DFT results

Q: What does BEEF-vdW on rescaled rev-vdW-DF2 geometries give for Pd in place of one Ni atom 4.4 Å below the Ni-terminated δ-Ni2Si(100) surface (axes b < a < c) (remark: the same calculation in rev-vdW-DF2 missed its lab check on pure metals; the clean slab may be magnetic)?
A: The incorporation energy of Pd in place of Ni with respect to crystalline Pd and ferromagnetic crystalline Ni is 0.13 eV.

Q: What does r2SCAN give for an La atom occupying an Ni site in amorphous Ni50Ta50 (averaged over sites) (remark: not checked against measurements; a learned potential made the glass; only 2 sites gave a value)?
A: The substitution energy with bulk La and bulk Ni as reference states is 3.46 eV.

Q: What does rev-vdW-DF2 give for one Nb atom replacing one Si atom 1.9 Å under the Si-terminated (011) face of PtSi (indices refer to a cell with b < a < c) (remark: this method missed its lab check on pure metals)?
A: The substitution energy E_sub (Nb on the Si site, elemental solid reference states) is 1.80 eV and the segregation energy E_seg with respect to the same type of site at a depth of 5.1 Å (negative if this site is favoured) is -0.08 eV.

Task: estimate the RPBE on rescaled rev-vdW-DF2 geometries result for substitutional Ir on the Ti site 4.2 Å below the Si-terminated C49-TiSi2(021) surface (axes a < c < b) (remark: the same calculation in rev-vdW-DF2 missed its lab check on pure metals; the real surface would probably be partly covered by its own adatoms).
Answer: substitution energy E_sub (Ir on the Ti site, elemental solid reference states) 2.01 eV and segregation energy E_seg with respect to the same type of site at a depth of 4.5 Å (negative if this site is favoured) -0.03 eV

Q: What does r²SCAN+rVV10 on rescaled rev-vdW-DF2 geometries give for one Rh atom replacing one Si atom 0.4 Å under the Si-terminated (021) face of ZrSi2 (axes c < a < b, Rh relaxes off the site) (remark: the same calculation in rev-vdW-DF2 missed its lab check on pure metals)?
A: The substitution energy E_sub (Rh on the Si site, elemental solid reference states) is -1.37 eV and the segregation energy E_seg with respect to the same type of site at a depth of 5.3 Å (negative if this site is favoured) is -1.64 eV.

Task: estimate the PBEsol on r²SCAN geometries result for Li on Ta's site in amorphous Ta50C25N25 (mean over sites) (remark: not checked against measurements; a learned potential made the glass).
Answer: substitution energy with bulk Li and bulk Ta as reference states 0.90 eV

Task: estimate the BEEF-vdW on rescaled rev-vdW-DF2 geometries result for Si in place of one Ni atom 4.3 Å below the Al-terminated NiAl(100) surface (remark: the same calculation in rev-vdW-DF2 missed its lab check on pure metals; the clean slab may be magnetic).
Answer: incorporation energy of Si in place of Ni with respect to crystalline Si and ferromagnetic crystalline Ni 2.19 eV

Task: estimate the RPBE on r²SCAN geometries result for Hf on Ta's site in amorphous Ta50Si20N30 (mean over sites) (remark: not checked against measurements; a learned potential made the glass).
Answer: substitution energy with bulk Hf and bulk Ta as reference states -0.67 eV